First-principles data

formula, symmetry, case, theory, remark, result
nickel (Ni), No. 225, substitutional sulfur (S_Ni), RPBE, -, on-site magnetic moment of the solute 0.0 μB; defect-induced magnetic moment change ΔM -1.6 μB
Ni at the Σ3 (111)[1-10] symmetric tilt grain boundary (coherent twin) in fcc Al, -, "substituting for Al, 7.24 solute atoms per nm²", PBEsol + Landauer transport, the same calculation in r2SCAN missed its lab check on pure metals' clean boundaries; the solute hardly binds there; the solute's site lies off the boundary plane; may not be converged, excess specific resistance relative to the clean boundary 0.312 fΩ m²; RA product 0.444 fΩ m²; mean probability of electron backscattering at the interface 39.5 %; ballistic Landauer conductance per unit area 0.8894 ×10¹⁵ S/m²
H-terminated Si(110) except at the reaction site, -, "reaction CH3* + H* → CH4(g) (recombinative desorption) at two top atoms that face each other across a trough (Ge-CH3 and Ge-H), in-plane supercell area 1.25 nm²", RPBE//r2SCAN+rVV10, "not checked against measurements; a state with two lone dangling bonds may have a lower, spin-polarized form", "net reaction energy to the desorbed, separated products 0.75 eV; energy change of reaction up to the adsorbed products 0.81 eV; desorption energy E_des (gaseous product) -0.05 eV"
a-In–Ga–Zn–O with cation ratio In:Ga:Zn = 2:3:1, -, "O atom (bonded to 2 In and 1 Ga at 1.84 to 2.17 Å), quenched structure 8, no defects", LAK on r2SCAN geometries, such values missed their lab check; a learned potential made the glass, ¹⁷O quadrupole coupling constant (C_Q) 6.04 MHz
Ti(CH3CH(CH3)O)4 adsorbed on Si-terminated C54-TiSi2(111) precovered with 7.7 Cl per nm², -, slab cell with a surface area of 1.82 nm², RPBE//rev-vdW-DF2, the same calculation in rev-vdW-DF2 missed its lab check on clean surfaces; the surface itself rearranges; an adsorbed state may be short-lived; may include a further rebuilding of the surface, adsorption energy E_ads (negative = bound) 0.35 eV
Al(hfac)Cl2 adsorbed on Al/Cu-terminated η2-CuAl(001) (axes b < c < a), -, hfac: hexafluoroacetylacetonate, detailed balance with unit sticking on RPBE//rev-vdW-DF2, the same calculation in rev-vdW-DF2 missed its lab check on binding energies, log10 of the thermal desorption rate constant k_des in s⁻¹ at 200 °C 7.7; log10 of the thermal desorption rate constant k_des in s⁻¹ at 300 °C 9.7; log10 of the thermal desorption rate constant k_des in s⁻¹ at 400 °C 11.0
La at the coincidence interface of Cu(111) with β-Si3N4(0001), -, "one solute atom per 0.50 nm², matched at 9:1 surface cells, rotated by 0°, Si3N4 strained by -0.3% and -0.3%", PBEsol, "not checked against measurements; an idealized interface, with no sites tried inside the Si3N4", "lowest segregation energy, referenced to a substitutional site in bulk Cu (negative values favour segregation) -2.77 eV"
α-cristobalite SiO₂(101) surface with 4.9 single silanol groups per nm², -, "C atom (in C10H10O3Y; bonded to H, O and 2 C; one of 2 alike) of the adsorbed product of the step O-Y(C5H5)2* + O3 → O-Y(C5H5)(C5H5O3)* (earlier: YCp3 binds at O-H and loses Cp as CpH), surface coverage 0.61 nm⁻²", r2SCAN+rVV10, the product may have lower forms, d(C–H) 1.09 Å; d(C–O) 1.45 Å; shortest C–C bond length 1.51 Å; longest C–C bond length 1.58 Å; vertical distance above the highest heavy atom of the adsorbate-free surface 1.2 Å
monoclinic hafnia, -, "silicon–zirconium defect pair (Si_Hf–Zr_Hf), defect charge -1, C1 point symmetry", HSE06 at r2SCAN's lattice, -, mean Si–O distance (defect Si to 3 O neighbours) 1.674 Å
aqueous-phase scission of the gallium–arsenic bond in GaCl₂(H₂O)-AsH₂ (a molecular model for GaAs) by HCl, -, "explicit solvation by 3 extra waters, 1 molar etchant in preassociated form, bond from metal to entering group formed first", ωB97M-V/C-PCM//B3LYP-D4, this method missed its lab check; includes the metal's uptake of water; the metal may hold too few waters, "G(INT2) − G(separated reactants) at 25 °C (bond intact, new non-aqua ligand on the metal) -11.2 kJ/mol"
AlHF* dissociation to AlH* + F* at the (111) surface of platinum, -, -, optB88-vdW//rev-vdW-DF2, the same calculation in rev-vdW-DF2 missed its lab check; the saddle has no imaginary mode on a rigid slab, forward activation barrier from the adsorbed reactant 1.64 eV
the reaction Zn(C2H5)2* + WOF4* → Zn(C2H5)2F* + WOF3* on W(110), -, -, rev-vdW-DF2, this method puts whole depositions too far uphill; an adsorbate has partly split, "reaction energy relative to isolated adsorbed species, without coadsorbate interactions -0.56 eV"
the reaction Al(Me-amd)(CH3)* → Al(CH3)* + Me-amd* on Co(0001), -, "Me-amd: N,N'-dimethylacetamidinate", harmonic transition-state theory on RPBE//rev-vdW-DF2, -, "log10(kf/s⁻¹) at 200 °C 7.7; log10(kf/s⁻¹) at 300 °C 8.5; log10(kf/s⁻¹) at 400 °C 9.0; common logarithm of the rate constant of the back reaction in s⁻¹ per site, at 300 °C and unit coverages 9.8"
C on Si's site with added H near the interface of pseudomorphic Si0.75Ge0.25 on Si(001), -, "z = 3.4 Å into Si₀.₇₅Ge₀.₂₅, with z = 0 at interface 1", HSE06, one site in one model; shallow levels aren't counted, charge state with minimum formation energy at the Si₀.₇₅Ge₀.₂₅ VBM 0.00 e; lowest-energy charge state with the Fermi level at the Si₀.₇₅Ge₀.₂₅ CBM -1 e
"fluorinated α-Al2O3(0001), with 15.3 bridging F per nm²", -, "band of the antisymmetric Al-F stretch of F bonded to two Al (mixed with the Al-F stretch of F bonded to two Al; the higher in wavenumber of 2 such; 2 modes per cell), 1.4 nm² cell", rev-vdW-DF2, not checked against measurements, "integrated IR absorption intensity per cell, polarised along the surface normal 58 km/mol"
β-silicon nitride, No. 176, niobium atom occupying a silicon lattice site (Nb_Si), r2SCAN with HSE06 band edges, less sure for a partly filled d or f shell; a charge may not be stable; an unsure finite-size correction; the carriers may be the host's own; the host's gap may be too narrow; this method missed its lab check, (3-/4-) transition level above the valence band 5.53 eV; (3-/4-) transition level below the conduction band 0.24 eV
Ru(0001) covered by a quarter monolayer of hcp-hollow O in a (2×2) structure, -, "band of the umbrella of CH3 bonded to O (one mode per cell) at the reacting site after the step MeOH → OMe* + H* (MeOH dissociates at a bond to H), 1.0 nm² per periodic cell", rev-vdW-DF2, not checked against measurements; the product may have lower forms, "integrated IR absorption intensity per cell, polarised along the surface normal 0.4 km/mol"
encounter complex in the gas-phase protolytic reaction of Nb(CH₃)₃Cl₂ with HCOOH yielding Nb(HCOO)(CH₃)₂Cl₂ and CH₄, -, singlet state, ωB97X-D3(BJ), -, ΔS with respect to the free reactants at 298 K and 1 bar -162.7 J/(mol K); Cl–H distance for the extra bond between the two reactants 2.13 Å; Mayer bond order for the additional inter-reactant Cl-H bond 0.13; Σq_Hirshfeld (atoms of reactant 1) -0.09 e
(011̄2) GaF₃ at the fivefold site, -, "ligand transfer F* + BCl3 → Cl* + BFCl2, which hands Cl to a top Ga atom (originally bonded to 5 F; already with 2 Cl in place of as many F), 2.01 nm² slab cell", transition-state theory on ωB97M-V//r2SCAN+rVV10, r2SCAN+rVV10 missed its lab check on barriers; a higher saddle may lie on the way; other bonds change too; the saddle covers only a later part of the step, "log10 of the rate of passing over the activation barrier in s⁻¹ per available site, gas reactant at 1 Torr, 250 °C -6.7; log10 of the rate of passing over the activation barrier in s⁻¹ per available site, gas reactant at 1 Torr, 350 °C -5.5; common logarithm of the elementary-step rate constant in s⁻¹ at 150 °C, referenced to the adsorbed state -9.8; common logarithm of the elementary-step rate constant in s⁻¹ at 250 °C, referenced to the adsorbed state -5.4; common logarithm of the elementary-step rate constant in s⁻¹ at 350 °C, referenced to the adsorbed state -2.5"
surface dissociation step CH₂C(CH)O* + * → CHC(CH)O* + H* on Al/Ru-terminated RuAl(110), -, -, rev-vdW-DF2, this method missed its lab check, forward activation barrier from the adsorbed reactant 1.07 eV
4H-silicon carbide, -, "defect pair of a vanadium atom occupying a silicon lattice site and the fluorine interstitial, 4H, charge state -1, S = 1/2, hexagonal Si site, approximately Cs symmetry", DD-PBE0 on HSE06 geometries, a mean over unlike nuclei or directions, integrated spin density summed over all C sites -0.07 electrons; integrated spin density summed over all F sites 0.01 electrons; integrated spin density summed over all Si sites 0.07 electrons; integrated spin density summed over all V sites 0.99 electrons
interfacial Ga in the Mo(110)/Ti-TiN(111) coincidence interface (Ti-terminated TiN), -, "A = 0.98 nm² per solute, coincidence lattice of 14:13 surface meshes, azimuthal rotation 0.8°, TiN strained by 0.2% and -2.7%", r2SCAN, "not checked against measurements; an idealized interface, with no sites tried inside the TiN", "lowest segregation energy, referenced to a substitutional site in bulk Mo (negative values favour segregation) -0.42 eV"
wurtzite AlN, P63mc, "Ag on Al's site, net spin 1 μB at charge -1 and 0 μB at charge -2", DD-r2SCAN, such values missed their lab check, emission FWHM at 0 K for electron capture in charge state -1 0.47 eV
a-In–Ga–Zn–O with cation ratio In:Ga:Zn = 1:1:4, -, "Zn atom (bonded to 4 O at 1.91 to 2.02 Å), quenched structure 6, no defects", r2SCAN with semicore states, "such values missed their lab check; a learned potential made the glass; the sign means little, as η is near 1", ⁶⁷Zn NMR quadrupolar coupling parameter C_Q -20.1 MHz
MoF₅···SiF₂ reactant complex on the gas-phase insertion pathway to Mo(SiF₃)F₄, -, spin multiplicity 2, PBE0-D3(BJ)//ωB97X-D3(BJ), not checked against measurements, "H(298 K) − ΣH(free reactants, 298 K) -57.0 kJ/mol"
zinc-blende AlP, F-43m, "interstitial F, charge -1", HSE06, "rough, as an atom is too loosely held to be harmonic", on-site IFC of F (softest axis) 3.7 eV/Å²; on-site force constant of F along the intermediate principal axis 5.0 eV/Å²; largest eigenvalue of the on-site force-constant matrix of F 5.4 eV/Å²
amorphous GeS2, -, "reaction Ge-S + NH3 → Ge-NH2 + H-S of one molecule with one Ge-S bond, at one 2.15 Å bond picked for a low transition state, with the attacked Ge bonded to 3 S, and the leaving S to 2 Ge at an angle of 105° to the bond", PBE0-D3(BJ) on r2SCAN+rVV10 geometries, a learned potential made the glass, calculated Γ-point band gap of the cell before the molecule is introduced 2.79 eV; calculated reactant-state energy gap of the cell at the Gamma point (molecule alongside) 3.15 eV; calculated product-state energy gap of the cell at the Gamma point 3.54 eV
the fifth transition state in the aqueous cleavage of the Zr-O bond of Zr(OH)3-OSi(OH)3 (a cluster model of a silicate of Zr) by H2O2 (keeping its O-O bond), -, "3 further explicit waters, etchant at 1 mol/L, a path on which the metal first binds the new group; at this point: Zr-O breaks", ωB97M-V/SMD//B3LYP-D4, -, Wiberg bond order (WBO) of the zirconium–oxygen bond to the leaving group 0.07; intrinsic atomic orbital partial charge on the central zirconium atom 1.74 e; partial charge on the leaving oxygen from intrinsic atomic orbital analysis -0.90 e
baddeleyite (zirconium dioxide), -, "interstitial zirconium (Zrᵢ), total spin moment of 0 μB in the +2 charge state and 1 μB in the +1 charge state", HISS, a lower electronic state was found; the host also self-traps holes; such values missed their lab check, luminescence band width at 0 K for capture of a hole by the defect with charge +1 0.48 eV
a-InGaO (In:Ga = 1:5), -, "Ga atom (bonded to 5 O; 3.91 Å from the defect) at interstitial H (charge -1; as H on metal; nearest metals Ga at 1.6 Å, Ga at 2.1 Å, In at 2.9 Å, Ga at 3.0 Å and Ga at 3.0 Å)", r2SCAN, such values missed their lab check; a learned potential made the glass; usually not the lowest form at this charge, quadrupole interaction constant C_Q of the ⁷¹Ga nucleus 13.4 MHz; ηQ 0.61
a-In–Ga–Zn–O with cation ratio In:Ga:Zn = 1:2:1, -, "O atom (bonded to 2 Ga and 1 Zn; 3.76 Å from the defect) at an O vacancy with one H 3.9 Å away (charge -1; as H on metal; the missing O was bonded to 2 Ga and 1 Zn; the metals nearest to the vacant site are Ga at 1.3 Å, Ga at 2.1 Å, In at 2.1 Å, Ga at 3.3 Å and Ga at 3.4 Å)", HSE06 on r2SCAN geometries, "such values missed their lab check; a learned potential made the glass; metals trap two of the electrons, and in HSE06 such forms are almost never as stable as charge +1", ¹⁷O quadrupole coupling constant (C_Q) 5.12 MHz
adsorbed zinc cluster of 3 atoms on single-layer MoTe₂, -, most favorable lying-down configuration, r2SCAN+rVV10, -, "minimum Zn-Zn interatomic distance in the cluster 2.60 Å; minimum distance to surface Te atoms 3.11 Å; overall charge state of the cluster from Bader charge analysis 0.16 e; ms of the cluster (Hirshfeld, net) 0.0 μB; E_adh (vs. isolated cluster at its as-adsorbed geometry, positive if bound) 1.02 eV"